Computed values

compound, space group, system, functional, remark, result
t-tellurium, -, "copper in an interstitial position (Cuᵢ), using elemental reference phases for the atomic chemical potentials", rev-vdW-DF2 with HSE06 band edges, an unsure finite-size correction; a lower state may be missing; not checked against measurements, defect formation energy with EF halfway between the VBM and CBM 0.63 eV; ground-state defect charge for EF − EV = Eg/2 1 e
zinc-blende AlAs, F-43m, "Li on Al's site, with the pure elements as reservoirs", r2SCAN with HSE06 band edges, not checked against measurements, defect formation energy with EF halfway between the VBM and CBM 1.54 eV; ground-state defect charge for EF − EV = Eg/2 -2 e
ordered Hf₀.₅Zr₀.₅O₂, P1̄, "phosphorus substitutional on zirconium (P_Zr), ordered alloy, chemical potentials referenced to the elemental phases", HSE, a hybrid suits this metal reservoir poorly; not checked against measurements, defect formation energy with EF halfway between the VBM and CBM 6.32 eV; ground-state defect charge for EF − EV = Eg/2 1 e; energy of formation for net charge +1 with the electron chemical potential at the VBM 3.60 eV; energy of formation for net charge -1 with the electron chemical potential at the VBM 10.04 eV
3R-moly disulfide, R3m, "boron substitutional on sulfur (B_S), Wyckoff site 3a, coordination number 3 with Mo ligands, mean distance 2.40 Å, each chemical potential equal to the energy per atom of the pure element", rev-vdW-DF2 with HSE06 band edges, not checked against measurements, defect formation energy with EF halfway between the VBM and CBM 3.42 eV; ground-state defect charge for EF − EV = Eg/2 -1 e
disilicon dinitride oxide, Cmc2₁, "rhenium substitutional on silicon (Re_Si), using elemental reference phases for the atomic chemical potentials", r2SCAN with HSE06 band edges, not checked against measurements, defect formation energy with EF halfway between the VBM and CBM 6.71 eV; ground-state defect charge for EF − EV = Eg/2 0.00 e
zinc monoselenide, -, "magnesium substitutional on zinc (Mg_Zn), using elemental reference phases for the atomic chemical potentials", HSE, not checked against measurements, defect formation energy with EF halfway between the VBM and CBM -0.93 eV; ground-state defect charge for EF − EV = Eg/2 0.00 e; energy of formation for net charge 0 with the electron chemical potential at the VBM -0.93 eV
alpha-germanium(II) telluride, -, "titanium substitutional on germanium (Ti_Ge), using elemental reference phases for the atomic chemical potentials", rev-vdW-DF2 with HSE06 band edges, not checked against measurements, defect formation energy with EF halfway between the VBM and CBM -0.28 eV; ground-state defect charge for EF − EV = Eg/2 2 e
rutile (titanium(IV) oxide), -, "zinc substitutional on titanium (Zn_Ti), using elemental reference phases for the atomic chemical potentials", rev-vdW-DF2 with HSE06 band edges, not checked against measurements, defect formation energy with EF halfway between the VBM and CBM 6.04 eV; ground-state defect charge for EF − EV = Eg/2 -2 e
zinc telluride, -, "tungsten substitutional on zinc (W_Zn), using elemental reference phases for the atomic chemical potentials", HSE, a hybrid suits this metal reservoir poorly; not checked against measurements, defect formation energy with EF halfway between the VBM and CBM 4.70 eV; ground-state defect charge for EF − EV = Eg/2 0.00 e; energy of formation for net charge +2 with the electron chemical potential at the VBM 3.11 eV; energy of formation for net charge +1 with the electron chemical potential at the VBM 3.60 eV; energy of formation for net charge 0 with the electron chemical potential at the VBM 4.70 eV; energy of formation for net charge -1 with the electron chemical potential at the VBM 6.60 eV
zirconium(IV) oxide, P4₂/nmc, "magnesium substitutional on zirconium (Mg_Zr), using elemental reference phases for the atomic chemical potentials", rev-vdW-DF2 with HSE06 band edges, not checked against measurements, defect formation energy with EF halfway between the VBM and CBM 3.83 eV; ground-state defect charge for EF − EV = Eg/2 -2 e
ordered Ga₀.₁₂₅Al₀.₈₇₅N, Cm, "indium substitutional on gallium (In_Ga), ordered alloy, chemical potentials referenced to the elemental phases", rev-vdW-DF2 with HSE06 band edges, not checked against measurements, defect formation energy with EF halfway between the VBM and CBM 1.88 eV; ground-state defect charge for EF − EV = Eg/2 0.00 e
IGZO, R3m, "boron substitutional on indium (B_In), using elemental reference phases for the atomic chemical potentials", r2SCAN with HSE06 band edges, not checked against measurements, defect formation energy with EF halfway between the VBM and CBM 0.80 eV; ground-state defect charge for EF − EV = Eg/2 0.00 e
ordered Ge₀.₂₅Si₀.₇₅, P4̄m2, "magnesium substitutional on germanium (Mg_Ge), ordered alloy, chemical potentials referenced to the elemental phases", rev-vdW-DF2 with HSE06 band edges, not checked against measurements, defect formation energy with EF halfway between the VBM and CBM 2.42 eV; ground-state defect charge for EF − EV = Eg/2 -1 e
lead zirconate titanate 50/50, R3m, "silicon in an interstitial position (Siᵢ), using elemental reference phases for the atomic chemical potentials", r2SCAN with HSE06 band edges, a lower state may be missing; not checked against measurements, defect formation energy with EF halfway between the VBM and CBM -1.52 eV; ground-state defect charge for EF − EV = Eg/2 4 e
gallium mononitride, -, "platinum in an interstitial position (Ptᵢ), using elemental reference phases for the atomic chemical potentials", r2SCAN with HSE06 band edges, a lower state may be missing; not checked against measurements, defect formation energy with EF halfway between the VBM and CBM 7.05 eV; ground-state defect charge for EF − EV = Eg/2 0.00 e
cubic strontium titanium trioxide, -, "magnesium substitutional on titanium (Mg_Ti), using elemental reference phases for the atomic chemical potentials", r2SCAN with HSE06 band edges, not checked against measurements, defect formation energy with EF halfway between the VBM and CBM 4.10 eV; ground-state defect charge for EF − EV = Eg/2 -2 e